Computed values

bare Cu(111) surface, reaction HfCp(NMe2)3 → C11H22HfN3* + H* (by C-H scission; HfCp(NMe2)3 = (cyclopentadienyl)tris(dimethylamido)hafnium) at a full inhibitor layer of pivalic acid (bound by tBuCOOH → C5H9O2* + ½ H2; 3.4 per nm²), 1.48 nm² periodic slab model by r²SCAN+rVV10 (remark: an unconfirmed saddle; the inhibitors move aside, over an unknown barrier) → Bader charge of the reacting Cu atom at the transition state 0.04 e, Bader charge of the reacting C atom at the transition state 0.60 e, Bader charge of the reacting H atom at the transition state -0.22 e
Cu2O(100) slab with 5.6 bridge-bonded OH per nm² (native Cu oxide model), reaction butanal → C4H7O* + H* (by C-H scission), 1.43 nm² periodic slab model by r²SCAN+rVV10 → Bader charge of the reacting Cu atom at the transition state 0.65 e, Bader charge of the reacting O atom at the transition state -1.17 e, Bader charge of the reacting C atom at the transition state -0.27 e, Bader charge of the reacting H atom at the transition state 0.34 e